According to LDA, bismuth on the cadmium site (Bi_Cd) (site 1 of 2) in ordered Cd0.5Zn0.5S in Cm (1 out of 8) has a net spin moment of the cell of 0.925 μB and a largest spin moment on one atom of 0.456 μB.
At the GGA-PBEsol level, V substituting for Ga in chalcopyrite CuGaTe2 in I-42d (1 in 10) shows a net spin moment of the cell of 2 μB and a largest spin moment on one atom of 1.968 μB.
According to r²SCAN, a neutral germanium vacancy (V_Ge) in ordered Sn0.25Ge0.5Si0.25O2 in P2/m (48-atom simulation cell) has a net spin moment of the cell of 4 μB and a largest spin moment on one atom of 0.730 μB.
According to rMS-RPBEl, a neutral barium vacancy (V_Ba) in Ba6HfO8 in Fm-3m (30-atom simulation cell) has a net spin moment of the cell of 1.999 μB and a largest spin moment on one atom of 0.322 μB.
According to BLYP, iron on the boron site (Fe_B) in w-BN (1 out of 36) has a net spin moment of the cell of 5 μB and a largest spin moment on one atom of 3.696 μB.
At the AM05 level, a neutral potassium vacancy (V_K) in K2Li2PbO4 in C2/m (27-atom simulation cell) shows a net spin moment of the cell of 1 μB and a largest spin moment on one atom of 0.363 μB.
At the rVV10 level, lithium on the silicon site (Li_Si) in orthorhombic SiS2 (1 out of 12) shows a net spin moment of the cell of 1 μB and a largest spin moment on one atom of 0.298 μB.
According to r²SCAN+D3(BJ)-ATM, yttrium on the barium site (Y_Ba) in Ba2V2O7 in C2/m (x_Y = 16.7%) has a net spin moment of the cell of 1 μB and a largest spin moment on one atom of 0.192 μB.
At the r²SCAN level, a neutral cadmium interstitial (Cd_i) in Lu4PtCd in F-43m (24-atom simulation cell) (remark: doubtful) shows a net spin moment of the cell of 0.144 μB and a largest spin moment on one atom of 0.010 μB.
According to r²SCAN+D3(BJ)-ATM, gallium on the titanium site (Ga_Ti) in TiS3 in P2_1/m (1 out of 8) has a net spin moment of the cell of 1 μB and a largest spin moment on one atom of 0.127 μB.
At the HSE06 level, a neutral cobalt antisite on the rhodium site (Co_Rh) (next to 2 Co and 10 Rh) in Rh7Co in Fm-3m (32-atom simulation cell) (remark: not the ground state; doubtful) shows a net spin moment of the cell of 13.72 μB.
According to HSE06, a neutral Cs vacancy in CsCuS in Cmcm (36-atom cell) has a net spin moment of the cell of 1 μB and a largest spin moment on one atom of 0.073 μB.